At the r²SCAN level, LaPd4In2Ga [R-3m] shows an In 5s electron count per atom (filled states) of 1.1, a barycentre of the filled part of the In 5s band referenced to the Fermi energy of -6.08 eV, an In 5p electron count per atom (filled states) of 2.0, a barycentre of the filled part of the In 5p band referenced to the Fermi energy of -2.94 eV, a Ga 4s electron count per atom (filled states) of 1.1 and a barycentre of the filled part of the Ga 4s band referenced to the Fermi energy of -7.01 eV.
At the r²SCAN level, BaZn2V2O8 [R-3] shows an average Bader volume of Ba of 24.0 Å³, an average Bader volume of Zn of 8.4 Å³, an average Bader volume of V of 7.4 Å³ and an average Bader volume of O of 13.9 Å³.
At the r²SCAN level, CaY3Ir8 [R3m] shows a ratio of absorption cross-section to particle volume for a small sphere suspended in water at wavelengths of 400 to 700 nm of 11 μm²/μm³ and a ratio of absorption cross-section to particle volume for a small sphere suspended in water at wavelengths of 700 to 1350 nm of 2.7 μm²/μm³.
According to r²SCAN, SrLaPdGe2 [C2/m] has a real part ε1 of the complex permittivity for 633 nm light of 3.1 and an imaginary part of the relative permittivity at 633 nm of 15.
At the r²SCAN level, NiCu [P-3m1] shows a L* (CIELAB colour) of 86, an a* value of 0.00, a b* (CIELAB color) of 3 and a CIELAB chroma C* of 3.
According to r²SCAN, CaYPd4In2 [P-6m2] has a V/N of 20 Å3/atom.
According to r²SCAN, ZnIn5S8 [F-43m] has a Fermi-level DOS projected onto Zn 3d orbitals (per eV per Zn atom) of 0.002, a Fermi-level DOS projected onto In 5s orbitals (per eV per In atom) of 0.23, a Fermi-level DOS projected onto In 5p orbitals (per eV per In atom) of 0.070 and a Fermi-level DOS projected onto S 3p orbitals (per eV per S atom) of 0.10.
At the r2SCAN shifted to the HSE06 gap level, CdSiAsP [I2_12_12_1] shows a long-wavelength refractive index of 3.14, a high-frequency dielectric constant of 9.87, a refractive index at 589 nm of 3.63, a zero-frequency electronic birefringence Δn(0) of 0.031, a birefringence at 589 nm of 0.039 and a lowest photon energy with direct absorption coefficient α_dir ≥ 1 μm⁻¹ of 2.36 eV.